When hafnium trisulphide (HfS3) [P21/m, No. 11] (uniaxial [010] strain of -1.5%) is calculated with DFT (LDA), the calculated E_gap is 0.74 eV. As measured, unstrained HfS3 (ZrSe3 type, P21/m) has an optical gap of 2.8 eV (optical absorption).
When SrMgZrPt2 [I-4m2] is calculated with BEEF-vdW, the calculated E_gap is 0.00 eV.
When LiFeF6 [R-3, No. 148] (+5.4% shear, axes [0001] and [11-20]) is calculated with DFT (LDA), the net spin moment is 0.38 μB per atom.
We ran DFT-HSE06 on Ta2CSi [Pmn21, No. 31] and found that its V/N is 14.0 Å3/atom.